DFT results

Task: estimate the PBE0-D3(BJ) on r2SCAN+rVV10 geometries result for the reaction Zn-O + HCl → Zn-Cl + H-O of one molecule with one Zn-O bond in Zn2SiO4 in the amorphous state (reaction at one typical 1.87 Å bond, where the attacked Zn has 4 O ligands and the departing O binds 1 Si and 2 Zn at 111° and 127° to that bond) (remark: a learned potential made the glass).
Answer: calculated gap of the cell at Γ (before the molecule comes) 4.85 eV